{"compound": "strontium yttrium tantalate (Sr₂YTaO₆)", "space_group": "P2₁/c", "method": "DFT-r2SCAN", "shortest distance from Sr to its first shell of neighbours [Å]": 2.519, "longest distance from Sr to its first shell of neighbours [Å]": 2.924}
{"compound": "ordered Ba₀.₅Sr₀.₅Ca₂P₂", "space_group": "C2/m", "method": "DFT-HSE06", "shortest distance from Sr to its first shell of neighbours [Å]": 3.333, "longest distance from Sr to its first shell of neighbours [Å]": 3.337}
{"compound": "BaSrZr2As4O16", "space_group": "C2/m", "method": "DFT-r2SCAN", "shortest distance from Sr to its first shell of neighbours [Å]": 2.648, "longest distance from Sr to its first shell of neighbours [Å]": 2.676}
{"compound": "strontium molybdenum trioxide (SrMoO₃)", "space_group": "Imma", "method": "DFT-r2SCAN", "remark": "doubtful: the cell may not be fully relaxed", "shortest distance from Sr to its first shell of neighbours [Å]": 2.753, "longest distance from Sr to its first shell of neighbours [Å]": 2.864}